DFT results

Formula  Symmetry  System  Method  ΔEf [eV atom⁻¹]
GaAuTe  P21/c, no. 14  -  r²SCAN  -0.3
Tl3BiTe  P4/nmm  -  r²SCAN  -0.2
IrFe7  Im-3m, no. 229  -  r²SCAN  -0.1
Zr7ReP16O56  P-1, no. 2  -  PBE0  -2.7
FeHf2Si2  C2/m, no. 12  -  r²SCAN  -0.7
Zn3MgS4  I-42m, no. 121  -  r²SCAN  -1.1
Ge2AsTe6  C2/c, no. 15  -  r²SCAN  0.1
TiNi2O4  Fd-3m, no. 227  -  r²SCAN  -2.1
LaSr8Ba23O32  P4/mmm, no. 123  -  r²SCAN0  -2.8
V8NbSc7O32  C2, no. 5  -  r²SCAN  -3.1
CoMgGe2O6  C2/c, no. 15  -  r²SCAN  -1.9
CoTmSi  P4/nmm, no. 129  -  r²SCAN  -0.7
Zn3CuSr3  C2/m, no. 12  -  r²SCAN  -0.2
VTl3Se2S2  Fmm2, no. 42  -  r²SCAN+rVV10  -0.7
thortveitite (Sc2Si2O7)  C2/m, no. 12  treated as non-magnetic  r²SCAN  -3.4
CoNb4Si  P4/mcc, no. 124  -  r²SCAN  -0.3
K2N3Br  P4/mbm, no. 127  -  HSE06  -0.6
SnCd2Se4  I-4, no. 82  -  r²SCAN+rVV10  -0.6
Ni2Se  Cmcm, no. 63  -  r²SCAN+rVV10  -0.2
Cd2GeSiN4  I-4  -  r²SCAN  -0.4
SnPd6Hf  P4/mmm, no. 123  -  BEEF-vdW  -0.7
MgGeB2O6  R-3, no. 148  -  r²SCAN+U  -2.6
SnPbS2  Pmc21, no. 26  -  vdW-DF3-opt2  -0.6
VBi8Sb7O32  P-1, no. 2  -  r²SCAN  -1.6
Y3Ge5  Fdd2  -  PBEsol  -0.8
AgGe15Te8Se8  P1, no. 1  -  r²SCAN  -0.1
ReZrSi  Pnma, no. 62  -  r²SCAN  -0.7
SnCu2Se2S  Cc, no. 9  -  r²SCAN+rVV10  -0.4
Zr7N8  Fm-3m, no. 225  -  r²SCAN  -1.9
Mo3Mn2MgO12  P2/c, no. 13  -  r²SCAN+U  -2.2
BiPd6Mn  Fm-3m, no. 225  -  r²SCAN  -0.3
FeKF4  Cmcm, no. 63  -  r²SCAN+U  -2.8